Computed values

formula & space group & case & method & remark & result \\
\hline
the reaction Ta(CH3)3Cl2* → Ta(CH3)2Cl2* + CH3* on Si-terminated TaSi2(10-12) precovered with 3.9 N(CH3)2 per nm² & - & 1.53 nm² cell & harmonic transition-state theory on RPBE//rev-vdW-DF2 & the layer rearranges into a higher form than its reference, and a lower one may exist; getting through the layer probably has a higher barrier; may be too fast, as any rise to the separated fragments isn't counted; the reactant is unbound in this method, so this means little & log10(k$_1$/s⁻¹), forward step, T = 200 °C -42.0; log10(k$_1$/s⁻¹), forward step, T = 300 °C -33.3; log10(k$_1$/s⁻¹), forward step, T = 400 °C -27.2 \\
interstitial Zn solute atom in amorphous Si:H with c_H = 10 at.% & - & defect charge 0, ensemble average over cells & PBEsol on r2SCAN geometries & not checked against measurements; a learned potential made the glass; a saddle is unconfirmed; a lower path may be missing; may be too low, as a lower state was found & barrier to diffuse 10 Å from its lowest-energy site 1.66 eV \\
N(ads) on the Si-terminated (011) face of PtSi & - & b<a<c axes, N at 1.3 atoms per nm², energetically preferred site & r2SCAN+rVV10 on rescaled rev-vdW-DF2 geometries & the same calculation in rev-vdW-DF2 missed its lab check on pure metals; metastable, as a structure with a displaced host atom lies lower & energy of adsorption per nitrogen atom from NH$_3$ gas with 3/2 H$_2$ gas given off (negative for an exothermic process) 2.36 eV \\
I(ads) as an atomic adsorbate on Si-terminated Mo$_5$Si$_3$(110) & - & - & optB88-vdW//rev-vdW-DF2 & the same calculation in rev-vdW-DF2 missed its lab check on binding energies & free energy of adsorption with harmonic vibrational contributions at 200 °C and 10 Pa -2.07 eV; free energy of adsorption with harmonic vibrational contributions at 300 °C and 10 Pa -1.87 eV; free energy of adsorption with harmonic vibrational contributions at 400 °C and 10 Pa -1.66 eV \\
wurtzite BeO & - & $\mathrm{Bi_{Be}}$ & r2SCAN & - & number of unpaired electrons in the +3 charge state 0.0; number of unpaired electrons in the +2 charge state 1; number of unpaired electrons in the +1 charge state 0.0; number of unpaired electrons in the 0 charge state 1; number of unpaired electrons in the -1 charge state 0.0; number of unpaired electrons in the -2 charge state 1 \\
ligand substitution in aqueous medium ([Hf(OH)$_4$(H$_2$O)$_2$] + C$_7$H$_5$NO$_4$ ⇄ [Hf(C$_7$H$_3$NO$_4$)(OH)$_2$(H$_2$O)$_2$] + 2 H$_2$O) & - & ligand, in any protonation state: dipicolinate & ωB97M-V/SMD//B3LYP-D4 with 12 explicit outer waters & not checked against measurements, and ωB97M-V/SMD's mean absolute error on binding constants is 2.5 log units & common logarithm of the reaction equilibrium constant at 25 °C 20.8; Δ$_r$G° at 25 °C -118.5 kJ mol⁻¹ \\
hydroxylated hexagonal La2O3(0001), with 10.0 OH per nm² & - & surface O atom (bonded to H and La, and to Al of the adsorbate; 0.2 Å above the adsorbate-free surface's top heavy atom) beside the adsorbed product of the step O-H* + O-AlMe2* → (O)2AlMe* + CH4 (earlier: AlMe3 monomer binds at O-H and loses Me as CH4), coverage 0.83 per nm² & PBEsol ΔSCF on r2SCAN+rVV10 geometries & its lab check passed, but had no case like this; one of several forms of this termination; the surface is metastable, as it has a lower form; the product may have lower forms; a little less sure, as it converged slowly & O 1s binding energy (referenced to the vacuum level of the adsorbate-free surface, calibrated to one measured line) 535.35 eV \\
HfO$_2$ & P2$_1$/c, No. 14 & decohesion between adjacent (101) planes, isostructural with baddeleyite, a < b < c, beta = 100 deg, cleavage plane between adjacent O layers 1.10 Å apart in the bulk & r2SCAN & - & rigid-body separation energy E$_{sep}$ at a crack opening of 1.05 Å 3.247 J/m2; rigid-body separation energy E$_{sep}$ at a crack opening of 1.4 Å 4.058 J/m2; rigid-body separation energy E$_{sep}$ at a crack opening of 1.9 Å 4.769 J/m2; rigid-body separation energy E$_{sep}$ at a crack opening of 2.6 Å 5.235 J/m2; rigid-body separation energy E$_{sep}$ at a crack opening of 3.6 Å 5.452 J/m2; decohesion energy for complete rigid separation 5.521 J/m2 \\
polar o-phase ZrO$_2$ (Pca21, No. 29) with Se at an anion-site fraction of 3.12% & - & Zr$_{32}$O$_{62}$Se$_2$ supercell, zero stress & HSE06 & not checked against measurements & computed E$_{gap}$ (counting any defect levels) 3.13 eV \\
α-Al$_2$O$_3$ & - & $\mathrm{Fe_{i}}$, net charge +2 e & r2SCAN & the ground state's spin is unsure & avg. Bader charge (6 O sites, 2.0 Å from defect center) -1.57 e; avg. Bader charge (2 Al sites, 2.2 Å from defect center) 2.49 e; avg. Bader charge (6 Al sites, 2.8 Å from defect center) 2.51 e; QTAIM charge of a single O atom 3.3 Å away from the defect centre -1.67 e \\
Ta$_4$N$_5$ & I4/m, No. 87 & $\mathrm{Fe_{i}}$ diffusion & RPBE on r2SCAN geometries & not checked against measurements; a lower path may be missing & migration energy for three-dimensional diffusion 4.25 eV; dissolution energy of Fe at the rate-limiting saddle point (reference: bulk iron) 6.46 eV \\
initially bare Si(100), with buckled dimers (p(2×2)), then modified (added Cl: 13.5 per nm²) & - & recoil ejection of SiCl3 from the surface, kick along the outward normal to the group SiCl3 as a whole, which has 1 Si-Si bond to the surface and whose Si lies 1.88 Å below the highest atom, 1.18 nm² cell at 0 K & RPBE on r2SCAN geometries & the same calculation in r2SCAN missed its lab check on differences between elements' cohesive energies & frozen-fragment dissociation energy for loss of neutral SiCl$_3$ 2.05 eV \\